| compound | symmetry | method | plasma energy [eV] | root mean square Fermi speed [×10⁶ m/s] | states of both spins at Fermi level [per eV per atom] | electron phonon coupling lambda | transport electron phonon coupling | phonon energy below which half of the transport coupling lies [meV] |
|---|---|---|---|---|---|---|---|---|
| TiNiIrZn intermetallic | I-4m2 | PBEsol + spin-orbit coupling | 4.5 | 0.52 | 0.38 | 0.22 | 0.23 | 18 |